{"compound": "BiSb3S4Br4", "space_group": "P1", "method": "DFT (LDA)", "remark": "doubtful: it includes the strain energy of another functional's geometry", "ΔE_mix vs. C2/m SbSBr and C2/m BiSBr [meV atom⁻¹]": -1.261}